gamma-TiCu [P4/nmm], at 12 GPa; PBE; density of states within about 0.2 eV of the Fermi level 0.558 states/eV per atom; mean Fermi velocity 4.036 10⁵ m/s
AlGaN2 [P3m1]; PET-OMAD-S (machine-learned potential); volume 11 Å³ per atom
Mg2SnGeN4 [Pc]; mBJ; mean electron effective mass 0.29 electron masses
PdCoGe2 [P2_1]; r2SCAN (remark: doubtful: it includes the strain energy of another functional's geometry); formation energy -0.1 eV per atom
NbTi2HfN4 [P2/m], 12 GPa; PW91; volume 10 Å³ per atom
Hf2CaSrO6 [I-42m], -3.6% equibiaxial strain in (001); GLLB-SC (remark: doubtful); hole mass (harmonic mean over directions) 1.042 m_e
Hg2Mg5SeTe6 [Imm2]; PBE; volume 34 Å³ per atom
AlGaO3 [Cm], -1% equibiaxial strain in (001); PBE; longest distance from O to its first shell of neighbours 2.060 Å; strain normal to the (001) plane 0.578 %
cubic perovskite rubidium trifluorozincate; PBE+D3(BJ) (remark: without LO-TO splitting); highest zone-center phonon frequency 364 cm⁻¹
Pb3Si3N8 [P-6]; MACE-MPA-0 (machine-learned potential) (remark: without LO-TO splitting); highest zone-center phonon frequency 791 cm⁻¹
CuGeO2 [Cmc2_1]; PBE; density 5.673 g/cm³; mean distance to the nearest neighbour 1.938 Å; lattice constant a 3.957 Å; lattice constant b 5.385 Å; lattice constant c 9.242 Å; mean distance from the Cu site to its 5 nearest neighbours 2.218 Å
Co2GeSi [P21], +1% uniaxial strain along [010]; CHGNet 0.3.0 (machine-learned potential); volume 12 Å³ per atom